Computed values

Within r2SCAN meta-GGA, monoclinic ZrO2 of space group P21/c doped with La at a 6.25% cation-site fraction and Cl at a 3.12% anion-site fraction (stress-free, one quasi-random Zr30La2O62Cl2 cell) (remark: not checked against measurements) is found to have an energy relative to the polar Pca21 phase of -44.0 meV per formula unit.
The recoil ejection of AlCl from the surface of initially bare Al(111), then modified (added Cl: 14.5 per nm²) (kick along the outward normal to the group fragment of 1 Al and 1 Cl as a whole with ligands that it shared with its neighbours, which has 8 Al-Al and 1 Cl-Al bonds to the surface and whose Al lies 5.68 Å below the highest atom, 0.83 nm² cell at 0 K) was studied in r2SCAN meta-GGA (remark: this method missed its lab check on differences between elements' cohesive energies), where its frozen-atom removal energy (to take neutral fragment of 1 Al and 1 Cl far away with every atom frozen) equals 4.96 eV.
Within ωB97M-V//r2SCAN+rVV10, the ligand transfer F* + AlH(CH3)2 → H* + AlF(CH3)2, which hands H to a top Al atom (originally bonded to 5 F) on α-AlF3(01-12) at its fivefold site (1.92 nm² cell) (remark: r2SCAN+rVV10 missed its lab check on barriers; a lower path may exist; the saddle may be that of another motion) is found to have an activation barrier (from the adsorbed state) of 2.12 eV, a transition-state energy (relative to the separated reactants) of -0.32 eV, a reverse barrier (from the adsorbed products) of 1.71 eV and an overall barrier (largest rise from any state to a later one, desorption included) of 2.85 eV.
Within r2SCAN on r2SCAN+rVV10 geometries, an O atom (in C2H6O2Sb; bonded to H and Sb; accepting an H bond from O, donating an H bond to O) of the adsorbed product of the step O-Sb(OEt)2* + H2O → O-Sb(OH)(OEt)* + EtOH (earlier: Sb(OEt)3 binds at O-H and loses OEt as EtOH) on (101) face of alpha-cristobalite SiO2 carrying 4.9 hydroxyls per square nanometre as single silanols (coverage 0.61 per nm²) (remark: the product may have lower forms; less sure, as electrons probably drifted into a level that the hole pulls down) is found to have a Bader charge of O (with the core hole, counting its charge) of -0.79 e and an adsorbate's gain of Bader electrons with the core hole (which overstates the charge transfer) of 0.17.
An ordered monolayer of the aminosilane C8H21NSi (O-H* + R-SiMe2(NMe2) → O-SiMe2R* + HNMe2, R = butyl) on hydroxylated (-111) surface of monoclinic ZrO2, with 4.5 bridging OH per square nanometre (2.25 molecules per nm², 1 per cell) was studied in optB88-vdW on rev-vdW-DF2 geometries (remark: this kind of calculation missed its lab check; such changes were mostly too negative; includes a rearrangement of the surface), where its change in work function on coating (the step in the vacuum level, with no band bending) equals 0.13 eV.
Within r2SCAN+rVV10, Y/W co-doped tetragonal ZrO2 (P42/nmc) with 6.25% Y and 3.12% W on the cation sites (stress-free, one quasi-random Zr29Y2WO64 cell) is found to have a volume per cation site of 33.82 Å³.
Within DD-PBE0 on HSE06 geometries, the beryllium–germanium complex (BeAl–GeAl) in wurtzite AlN (charge -1, spin 1/2, about Cs symmetry, nucleus: Al with 4 N at 1.89 to 1.91 Å, 2.94 Å from the atom with the most spin, mean of 2 alike, the higher in isotropic coupling's size of 2 such) (remark: this charge is never the stable one) is found to have a quadrupole coupling eQVzz/h of ²⁷Al of -2.04 MHz and a net spin on the atom (in its Voronoi cell) of 0.034 electrons.
Within HSE06 on r2SCAN geometries, an O atom (bonded to 1 In and 3 Zn at 1.97 to 2.19 Å) in amorphous In-Zn oxide (In:Zn = 1:2) (defect-free, quenched sample 3) (remark: such values missed their lab check; a learned potential made the glass) is found to have a quadrupole coupling C_Q of ¹⁷O of -2.38 MHz.
Within binary-encounter-Bethe (BEB) theory on G0W0 levels//ωB97X-D3(BJ), gaseous MoCp(NH2) (name: amido(cyclopentadienyl)molybdenum) (remark: not checked against measurements) is found to have a total electron-impact ionization cross section at 8 eV of 0.827 Å², a total electron-impact ionization cross section at 10 eV of 2.18 Å², a total electron-impact ionization cross section at 12 eV of 3.95 Å², a total electron-impact ionization cross section at 15 eV of 6.81 Å², a total electron-impact ionization cross section at 20 eV of 11.5 Å² and a total electron-impact ionization cross section at 30 eV of 17.7 Å².
Vacancy-mediated sodium diffusion in AuAl2 intermetallic (Fm-3m) (on Al's site, paired with a vacancy of Al) was studied in r2SCAN meta-GGA (remark: this method missed its lab check), where its activation energy of diffusion at a fixed vacancy concentration equals 0.82 eV.
The boron–magnesium complex (BSi–MgSi) in 4H-SiC (4H polytype, charge +1, spin 1, on the quasi-cubic site of Si and the quasi-cubic site of Si, about C1 symmetry, nucleus: C with 3 Si at 1.85 to 1.87 Å and 1 Mg at 2.21 Å, 3.36 Å from the atom with the most spin) was studied in HSE06 hybrid DFT, where its isotropic ¹³C hyperfine coupling a equals 24.3 MHz, its axial ¹³C hyperfine coupling b (A∥ = a + 2b) equals 17.5 MHz, its net spin on the atom (in its Voronoi cell) equals 0.376 electrons, its net s spin on the atom (in its PAW sphere) equals 0.013 electrons and its net p spin on the atom (in its PAW sphere) equals 0.200 electrons.
Within HISS, a nickel dopant on a germanium site (NiGe) in tetragonal GeO2 (net spin 0 μB at charge 0 and 1 μB at charge -1) (remark: such values missed their lab check) is found to have a relaxation energy (charge 0, from the geometry of charge -1) of 1.04 eV, a Huang Rhys factor (charge 0, from the geometry of charge -1) of 15, an effective phonon energy (charge 0, along the 0/-1 configuration coordinate) of 62 meV, a relaxation energy (charge -1, from the geometry of charge 0) of 1.11 eV, a Huang Rhys factor (charge -1, from the geometry of charge 0) of 16 and an effective phonon energy (charge -1, along the 0/-1 configuration coordinate) of 63 meV.
P migration by the interstitial mechanism in Ti2N (P42/mnm) (at rest P takes a site of N and pushes that atom out) was studied in r2SCAN+rVV10 on rescaled r2SCAN geometries (remark: not checked against measurements; the lowest interstitial has a host atom off its site, which may take a high barrier to reach; in the undisturbed crystal it would dissolve less, bind to vacancies more strongly and perhaps move faster; a lower path may have been missed; reaching this path from the most stable site may cost more), where its migration barrier for diffusion in three dimensions (without zero-point energy) equals 2.87 eV and its migration barrier for diffusion in three dimensions (with zero-point energy from r2SCAN) equals 2.86 eV.
Within r2SCAN meta-GGA, the aluminum–carbon complex (Al_Si–C_i) in diamond cubic Si (net spin 1 μB at charge 0 and 0 μB at charge -1, in a metastable form at charge 0) is found to have a mass-weighted displacement ΔQ between the charge states (0/-1) of 0.86 amu^½ Å and a largest displacement of an atom between the charge states (0/-1) of 0.09 Å.
The band of the antisymmetric Mo-F stretch of F bonded to Mo (one mode per cell) at the reacting site after the step MoF6 → MoF5* + F* on adsorbate-free (-111) face of monoclinic-phase HfO2 (1.3 nm² cell) was studied in DFT (PBEsol) (remark: not checked against measurements; other bonds also changed, which the equation doesn't show; the product may have lower forms), where its infrared intensity (per cell, field normal to the surface) equals 0.0 km/mol.
Within HSE06 on r2SCAN geometries, a Ga atom (neighbours O at 1.81, 1.83, 1.89 and 1.91 Å; nearest metal Ga at 2.63 Å; 2.86 Å from the defect) at an O vacancy (charge +2; the missing O was bonded to 2 In, 1 Ga and 1 Zn; nearest metals Zn at 2.3 Å, In at 2.5 Å, In at 2.7 Å, Ga at 2.9 Å and In at 3.1 Å) in amorphous multicomponent oxide with In, Ga and Zn cations in a mole ratio of 3:1:1 (remark: such values missed their lab check; a learned potential made the glass; the sign means little, as η is near 1) is found to have a quadrupole coupling C_Q of ⁷¹Ga of -26.0 MHz and a field-gradient asymmetry η of 0.93.
A Zn atom (with a share of the trapped electrons; neighbours O at 1.96, 2.21 and 2.31 Å; nearest metal Zn at 2.53 Å; 1.57 Å from the defect) at an O vacancy with one H 3.4 Å away (charge -1; as H on metal; the missing O was bonded to 2 Ga and 2 Zn; the metals nearest to the vacant site are Zn at 1.3 Å, Zn at 1.6 Å, Ga at 2.3 Å, In at 2.8 Å and Ga at 3.2 Å) in amorphous InGaZnO4 quenched at 3 K/ps was studied in HSE06 ΔSCF on r2SCAN geometries (remark: not checked against measurements; a learned potential made the glass; it may ionize in a larger cell; metals trap two of the electrons, and in HSE06 such forms are almost never as stable as charge +1; without the cell's charged background, about 0.2 eV higher per unit of positive charge), where its core-level Zn 2p binding-energy shift (relative to its element's mean in the defect-free film) equals -0.29 eV.
Within rev-vdW-DF2, the reaction Al(N(CH3)2)Cl* → AlCl* + N(CH3)2* on Al/Cu-terminated η2-CuAl(001) (axes b < c < a) (remark: this method missed its lab check) is found to have an activation barrier from the adsorbed reactant of 1.29 eV.
Within r2SCAN+rVV10 with HSE06 band edges, a germanium dopant on an antimony site (GeSb) in ordered AlSb0.75As0.25 (P-43m) (an ordered alloy, with the pure elements as reservoirs) (remark: not checked against measurements) is found to have a formation energy with Fermi level in mid gap of 0.76 eV and a most stable charge with Fermi level in mid gap of -1 e.
Within r2SCAN+rVV10, one Cl2 molecule in amorphous carbon-doped silicon oxide (SiCOH) with a methyl/Si molar ratio of unity (represented by Si22C22O33H66) (at one cell's bottleneck, centred 1.19 Å from the nearest atom of the undisturbed glass, closest contact Cl to H 2.64 Å, at the transition state) (remark: the glass is a bond-switching model; for the intact gas, which may also react with the glass; what the saddle joins is unconfirmed; the barrier is only a lower bound for its path; one of the path's saddles is unconfirmed, so the barrier may be too low; a lower path may be missing) is found to have a Bader charge of the molecule of -0.01 e, a bond length in the molecule of 1.981 Å, a largest displacement of an atom of the glass of 2.53 Å and a strain energy of the glass of 0.68 eV.
Within r2SCAN-D4/SMD//B3LYP-D4 with no outer waters, the aqueous half-reaction [WO2F(OH)2(H2O)]⁻ + H⁺ + e⁻ ⇌ [WOF(OH)3]⁻ + H2O (remark: the same calculation in ωB97M-V/SMD missed its lab check; the method's mean absolute error on like measurements is 0.26 V) is found to have a standard reduction potential vs SHE of -0.76 V.
Within r2SCAN meta-GGA, the magnesium aluminum oxide MgAl2O4 (Fd-3m) (spinel structure, in tension along [110], other stresses relaxed) (remark: past the first instability in r2SCAN) is found to have a distance between the Mg-O neighbours that the load stretches most (at 17.5% tensile strain) of 2.114 Å, a distance between the Mg-O neighbours that the load stretches most (at 20% tensile strain) of 2.160 Å, a distance between the Mg-O neighbours that the load stretches most (at 22.5% tensile strain) of 2.214 Å, a distance between the Mg-O neighbours that the load stretches most (at 25% tensile strain) of 2.269 Å, a distance between the Mg-O neighbours that the load stretches most (at 27.5% tensile strain) of 2.327 Å and a distance between the Mg-O neighbours that the load stretches most (at 30% tensile strain) of 2.386 Å.
Within r2SCAN meta-GGA, cleavage on the (100) plane of RhSi (P213) (B20 structure) (remark: this method missed its lab check; leaves out plastic flow and lattice trapping) is found to have a Griffith mode-I fracture toughness of 0.92 MPa m^0.5.
Within rev-vdW-DF2, the reaction Mo(C6H6)2* + O* → Mo(cyclo[CCHCHCHCHCH])(C6H6)* + OH* on Mo(321) precovered with 10.8 O per nm² (1.67 nm² cell) (remark: the barrier may be too high, as the path starts above the reactants' lowest state) is found to have a C-H distance in the transition state (breaking bond) of 1.44 Å, a H-O distance in the transition state (forming bond) of 1.18 Å, a magnitude of the transition state's imaginary frequency (rigid slab) of 1027 cm-1, a net Bader charge on the adsorbate in the transition state of -0.38 e and a zero-point correction to the forward barrier of -0.16 eV.